[r2SCAN] Au_Zr substitutional defect in amorphous Zr₄₁Si₁₁N₄₈, mean over sites (remark: a learned potential made the glass): Bader charge of Au = -0.47 e, Au Bader volume = 23.5 Å^3, magnetic moment of Au = 0 μB, first-neighbour distance of the Au atom = 2.20 angstrom
[r2SCAN] ZrSi2 (Cmcm), Au on Zr's site: Bader charge on Au = -0.98 e, local magnetic moment on Au = 0 μB, relaxation volume = 5.4 Å^3, minimum Au-Si distance = 2.35 angstrom